Formula, Symmetry, System, Method, Index of refraction at λ = 193 nm (if hν is below the direct bandgap), Birefringence Δn at 193 nm for a photon energy below the direct gap
BaSi4O9, P-6c2, "gap: G0W0, wavelength: 193, thickness: 500", "r2SCAN with independent particles and G0W0's gap, at 193 nm", 1.69, 0.016